First-principles data

A Zn atom (bonded to 4 O; 2.57 Å from the defect) at an O vacancy holding two H (charge +2; as one H on metal and a hydroxyl; the missing O was bonded to 4 Zn; nearest metals Zn at 1.9 Å, Zn at 1.9 Å, Zn at 2.1 Å, Zn at 3.2 Å and Zn at 3.4 Å) in amorphous oxide of In and Zn in the atomic ratio 1:3 was studied in HSE06 on r2SCAN geometries (remark: such values missed their lab check; a learned potential made the glass), where its ⁶⁷Zn C_Q equals 26.1 MHz.

the reaction SiHF* → SiF* + H* on Pt(111) was studied in rev-vdW-DF2 (remark: not checked against measurements), where its ΔE_rxn (species adsorbed separately) equals -0.89 eV.

A C atom (bonded to 4 C) of intact adsorbed dicobalt hexacarbonyl tert-butylacetylene on HfO2(-111) (monoclinic, fluorinated, F coverage 18.3 nm⁻²) (coverage 0.76 per nm²) was studied in r2SCAN ΔSCF on r2SCAN+rVV10 geometries (remark: not checked against measurements; the surface is metastable, as it has a lower form; a bond of the surface opens; less sure, as electrons probably drifted into a level that the hole pulls down), where its core-level C 1s binding-energy shift (relative to C bonded to 4 C in gaseous CCTBA) equals 0.15 eV and its final-state (screening) part of the C 1s shift (relative to C bonded to 4 C in gaseous CCTBA) equals -0.64 eV.

Within HSE06 hybrid DFT, a Ga vacancy plus added H near the amorphous HfO2/amorphous InGaZnO4 interface (1.0 Å into the amorphous InGaZnO4 from interface 1) (remark: one site in one model; the glass itself may hold the carrier; the defect moves or rebonds away from this site; includes a wider rearrangement of the stack; this method missed its lab check) is found to have a Fermi level above the amorphous InGaZnO4 VBM at which charge states 0 and -2 have equal formation energy of 2.36 eV.

Within RPBE//rev-vdW-DF2, the decomposition of surface-bound MoO2F2 to surface-bound MoOF2 and O on Mo(110) with 10.7 coadsorbed F atoms per nm² (1.12 nm² cell) (remark: the layer has a lower arrangement that the search missed; the layer rearranges into a higher form than its reference, and a lower one may exist; the clean surface was searched harder than the layer; only an estimate, as no saddle converged) is found to have a change in transition-state energy from the clean surface, with both energies relative to the gas of 1.14 eV.

Within RPBE//r2SCAN+rVV10, the reaction I* + H* → HI(g) (recombinative desorption) at an adatom and the nearest rest atom (Ge-I and Ge-H) on otherwise clean 2×2 adatom reconstruction of Ge(111) (1.66 nm² cell) (remark: not checked against measurements) is found to have a reaction energy including product desorption of 1.24 eV.

Within ωB97M-V//ωB97X-D3(BJ), the gas-phase protolysis NiH(tmeda)Cl + H2 → NiH2(tmeda) + HCl (tmeda: tetramethylethylenediamine) (remark: this method missed its lab check on transition metals' reaction enthalpies; a ground state's spin is unsure) is found to have a 298 K reaction enthalpy of 135.7 kJ/mol, a reaction free energy ΔG at 100 °C and 1 bar of 133.9 kJ/mol, a reaction free energy ΔG at 200 °C and 1 bar of 133.5 kJ/mol, a reaction free energy ΔG at 300 °C and 1 bar of 133.2 kJ/mol and a reaction free energy ΔG at 400 °C and 1 bar of 133.0 kJ/mol.

the MoN/o-ZrO2/MoN stack in short circuit ((001)-oriented Pca2_1 film, N-terminated (0001) electrodes) (8 cation planes thick, NiAs-type MoN strained to fit the film, abrupt single-domain model, polarization counted from cubic fluorite) was studied in self-consistent HSE06 on r2SCAN+rVV10 geometries (remark: not checked against measurements; the electrode is strained by up to 7.6%; an electrode reconstructed; a hybrid is unreliable in the metal), where its electric field in the film perpendicular to the interfaces (positive in the polarisation direction) equals 11.9 MV/cm.

Within r2SCAN + harmonic transition-state theory, a regular Si-Si bond near the interface of SiO2 on Si0.75Ge0.25(001) strained to Si (1.6 Å into the Si0.75Ge0.25 from interface 1, total charge 0, reaction: Si-Si + H2S → Si-SH + H-Si) (remark: one path at one site in one model; an end point may not be fully relaxed; more than one step, with one saddle converged; the products have a lower arrangement; only H's modes are counted, with one too many at the saddle; no tunnelling; not checked against measurements) is found to have a KIE (kH/kD) of the reverse reaction at 125 °C of 1.1 and a KIE (kH/kD) of the reverse reaction at 400 °C of 1.0.

Within HSE06-D3(BJ)//r2SCAN+rVV10, the reaction La(OCH3)* + Cl* + CH3OH(g) → La(OCH3)2* + HCl(g) at a top La atom (originally bonded to 8 Cl) on LaCl3 (10-10) (1.96 nm² cell) (remark: not checked against measurements) is found to have a ΔE_uptake of the ligand of 0.61 eV.

Within r2SCAN meta-GGA, an O atom (bonded to 2 In and 2 Ga; 3.08 Å from the defect) at an O vacancy with one H 2.7 Å away (charge -1; as H on metal; the missing O was bonded to 1 In, 1 Ga and 1 Zn; the metals nearest to the vacant site are Zn at 1.8 Å, In at 1.8 Å, In at 2.8 Å, In at 2.9 Å and Ga at 3.1 Å) in amorphous In-Ga-Zn oxide (In:Ga:Zn = 4:2:3) (remark: not checked against measurements; a learned potential made the glass; metals trap two of the electrons, and in HSE06 such forms are almost never as stable as charge +1; without the cell's charged background, about 0.2 eV higher per unit of positive charge; with the core hole its sign may differ) is found to have an initial-state O 1s binding energy relative to the average for oxygen in the defect-free film of 0.68 eV and a ΔEB(O 1s, initial state) with respect to the same site in the defect-free cell of 0.12 eV.

ZrO2 (polar orthorhombic Pca2₁) doped with Er on 6.25% of the cation sublattice and charge-balanced by vacancies on 1.56% of O sites ((001) film at -2% biaxial strain, one quasi-random Zr30Er2O63 cell, uniform polarization reversal with the polar and spacer layers swapping roles) was studied in r2SCAN+rVV10, where its mean displacement of the anion sublattice relative to the cation sublattice equals 0.553 Å and its effective charge per anion over the polarisation reversal path equals -2.05 e.